Computed values

Compound & Space group & System & Theory & Remark & Result \\
\hline
quartz (SiO₂) & P3₂21 & carbon–sodium complex (C_Si–Naᵢ), charge +1, C1 symmetry, local vibrational mode: the 3rd highest of 5, in a phonon gap & r2SCAN & its lab check passed, but had no case like this & harmonic isotope shift ν(¹³C) − ν(¹²C) for substitution of the defect C atom -12.5 cm⁻¹; harmonic isotopic shift on replacing ¹⁶O with ¹⁸O at a site 1.36 Å from the defect's C -10.5 cm⁻¹ \\
Si & - & bismuth–carbon complex (Bi_Si–C_Si), charge -1, Cs but nearly C3v symmetry, local vibrational mode: the highest of 2 & r2SCAN & - & harmonic isotope shift ν(¹³C) − ν(¹²C) for substitution of the defect C atom -24.0 cm⁻¹ \\
zinc-blende Si₀.₅Ge₀.₅ & F-43m & carbon interstitial defect (Cᵢ), an ordered alloy, charge +1, C2v symmetry, local vibrational mode: the 4th highest of 4, in a phonon gap & r2SCAN & its lab check passed, but had no case like this & harmonic isotope shift ν(¹³C) − ν(¹²C) for substitution of the defect C atom -8.8 cm⁻¹ \\
monoclinic ZrO₂ & - & strontium–hydrogen complex (Sr_Zr–Hᵢ), charge -1, C1 symmetry, local vibrational mode: the highest of 2, mainly a stretch of O-H & r2SCAN & the structure may be metastable in r2SCAN; rough, as the stretch pulls hard on its neighbours & H→D isotope shift of the defect's harmonic vibrational frequency -938.5 cm⁻¹; ν(H)/ν(D) (harmonic, H → D at the defect) 1.375; harmonic isotopic shift on replacing ¹⁶O with ¹⁸O at a site 0.98 Å from the defect's H -10.8 cm⁻¹ \\
monoclinic Ga₂O₃ & - & hydrogen–oxygen complex (Hᵢ–Oᵢ), charge -1, C1 but nearly Cs symmetry, local vibrational mode: the highest of 5, mainly a stretch of O-H & r2SCAN & rough, as the stretch pulls hard on its neighbours & H→D isotope shift of the defect's harmonic vibrational frequency -789.0 cm⁻¹; ν(H)/ν(D) (harmonic, H → D at the defect) 1.369; harmonic ¹⁶O → ¹⁸O isotope shift for the defect O atom -10.0 cm⁻¹ \\
monoclinic HfO₂ & P2₁/c & zirconium–oxygen complex (Zr_Hf–Oᵢ), charge 0, at a 3-fold site of O, C1 symmetry, local vibrational mode: the only one, mainly a stretch of O-O & r2SCAN & its lab check passed, but had no case like this & harmonic ¹⁶O → ¹⁸O isotope shift for the defect O atom -25.2 cm⁻¹; isotopic shift in harmonic frequency on substituting ¹⁸O for ¹⁶O at a site 1.48 Å from the defect's O -26.1 cm⁻¹ \\
4H-SiC & P63mc & As on Si's site next to C on Si's site, 4H polytype, charge +1, C1 symmetry, local vibrational mode: the 5th highest of 6 found about its light atoms, mainly a stretch of C-C, in a phonon gap & r2SCAN & its lab check passed, but had no case like this; the defect has a further local mode, which wasn't calculated & harmonic isotope shift ν(¹³C) − ν(¹²C) for substitution of the defect C atom -3.0 cm⁻¹; harmonic isotope shift ν(¹³C) − ν(¹²C) for one C neighbor 1.69 Å from the defect's C -12.3 cm⁻¹ \\
beta-Si₃N₄ & - & aluminum–carbon complex (Al_Si–C_Si), charge -1, Cs symmetry, local vibrational mode: the highest of 2, in a phonon gap & r2SCAN & its lab check passed, but had no case like this & harmonic isotope shift ν(¹³C) − ν(¹²C) for substitution of the defect C atom -6.1 cm⁻¹ \\
GaN & - & silicon–hydrogen complex (Si_Ga–Hᵢ), charge 0, Cs symmetry, local vibrational mode: the 11th highest of 11, in a phonon gap & r2SCAN & its lab check passed, but had no case like this & isotopic shift Δν in the harmonic approximation (³⁰Si relative to ²⁸Si at the Si atom of the defect) -6.9 cm⁻¹ \\
MgO & - & vacancy–hydrogen complex (V_O–Hᵢ), charge +1, Oh symmetry, local vibrational mode: the only one, 3-fold degenerate & r2SCAN & the H fills the vacancy & H→D isotope shift of the defect's harmonic vibrational frequency -267.7 cm⁻¹; ν(H)/ν(D) (harmonic, H → D at the defect) 1.363 \\
α-Al₂O₃ & - & carbon–magnesium complex (C_Al–Mg_Al), charge 0, C1 symmetry, local vibrational mode: the 2nd highest of 3 & r2SCAN & its lab check passed, but had no case like this & harmonic isotope shift ν(¹³C) − ν(¹²C) for substitution of the defect C atom -39.3 cm⁻¹ \\
ZnO & - & tin–hydrogen complex (Sn_Zn–Hᵢ), charge +1, Cs symmetry, local vibrational mode: the 3rd highest of 4, a bend or wag of H across its bond to O & r2SCAN & - & H→D isotope shift of the defect's harmonic vibrational frequency -198.5 cm⁻¹; ν(H)/ν(D) (harmonic, H → D at the defect) 1.309; harmonic isotopic shift on replacing ¹⁶O with ¹⁸O at a site 0.97 Å from the defect's H -2.5 cm⁻¹ \\
bixbyite In₂O₃ & - & nitrogen–vacancy complex (N_O–V_In), charge +4, C1 symmetry, local vibrational mode: the 5th highest of 6 found about its light atoms, mostly of atoms other than the defect's N & r2SCAN & its lab check passed, but had no case like this; further local modes may be missing & change in harmonic vibrational frequency on ¹⁵N labelling of the ¹⁴N atom of the defect -2.7 cm⁻¹; harmonic isotopic shift on replacing ¹⁶O with ¹⁸O at a site 1.30 Å from the defect's N -20.0 cm⁻¹ \\
zinc-blende GaAs & F-43m & Sn on Ga's site next to interstitial H, charge 0, C3v symmetry, local vibrational mode: the 2nd highest of 2, a bend or wag of H across its bond to Sn, 2-fold degenerate & r2SCAN & - & H→D isotope shift of the defect's harmonic vibrational frequency -210.3 cm⁻¹; ν(H)/ν(D) (harmonic, H → D at the defect) 1.405 \\